DFT results

crystal & symmetry & system & theory & remark & result \\
\hline
Y3Sc3InN7 & R3m & +3% axial strain along [0001] at fixed cross-section & PET-OMat-S (machine-learned potential) & - & strain-induced change in total energy 12.00 meV/atom; uniaxial stress (tension positive) 9.763 GPa \\
Na2Hf3Cl8 & R3m & (11-20) in-plane biaxial strain of +1.5% & DFT (PBEsol) & - & strain-induced change in total energy 1.669 meV/atom; average in-plane stress (tensile positive) 0.949 GPa \\
ordered In0.25Ga0.5Al0.25P & Cm & [010], [001] shear strain component = +4.5% & DFT (PBEsol) & - & strain-induced change in total energy 5.971 meV/atom; shear stress component 1.981 GPa \\
ordered WS0.5SeTe0.5 & Cm & [001], [010] shear strain component = +2.4% & r²SCAN+D3(BJ) & - & strain-induced change in total energy 2.927 meV/atom; shear stress component 1.840 GPa \\
Cu2PbSnTe4 & I-4 & (100) in-plane biaxial strain of +1.6% & SevenNet-0 (machine-learned potential) & - & strain-induced change in total energy 1.307 meV/atom; average in-plane stress (tensile positive) 0.394 GPa \\
Pb3HfNb2O9 & Cmmm & -3% biaxial strain in the (001) plane & MACE-MPA-0 (machine-learned potential) & - & strain-induced change in total energy 26.53 meV/atom; average in-plane stress (tensile positive) -10.75 GPa \\
ordered MnHg0.5Cd0.5 & Fm-3m & uniaxial strain ∥ [111]: +1.2% & PET-OMat-S (machine-learned potential) & - & strain-induced change in total energy 1.011 meV/atom; uniaxial stress (tension positive) 1.468 GPa \\
ordered AlP0.25As0.5Sb0.25 & Pmm2 & uniaxial strain ∥ [001]: -1% & GFN1-xTB (tight binding) & - & strain-induced change in total energy 0.340 meV/atom; uniaxial stress (tension positive) -0.479 GPa \\
NiFe & R-3m & +2% axial strain along [11-20] at fixed cross-section & DFT (PBEsol) & doubtful & strain-induced change in total energy 3.933 meV/atom \\
ScCu4In3O8 & C2/m & (001) in-plane biaxial strain of +1.6% & DFT (PBE) & - & strain-induced change in total energy 4.349 meV/atom; average in-plane stress (tensile positive) 3.405 GPa \\
2H-tin disulfide & P-3m1 & (0001) in-plane biaxial strain of -1.6% & DFT-LDA & - & strain-induced change in total energy 5.573 meV/atom; average in-plane stress (tensile positive) -2.671 GPa \\
Ti5CN4 & Immm & uniaxial strain ∥ [001]: -1.6% & CHGNet 0.3.0 (machine-learned potential) & - & strain-induced change in total energy 1.693 meV/atom; uniaxial stress (tension positive) -3.466 GPa \\